crystal & case & theory & remark & shortest bond from adsorbate Si to surface Ni [Å] & shortest bond from adsorbate Si to surface Si [Å] & shortest bond from adsorbate H to surface Ni [Å] & longest Si-H bond length within the adsorbate [Å] & longest Si-Si bond length within the adsorbate [Å] \\
\hline
SiH3SiHSiH3 on NiSi2(111) with Si termination and an Ni precoverage of 15.6 per nm² & supercell area of 1.15 nm² & rev-vdW-DF2 & the surface itself rearranges; an adsorbate has partly split; an adsorbed state may be short-lived & 2.27 & 2.51 & 1.54 & 1.83 & 2.85 \\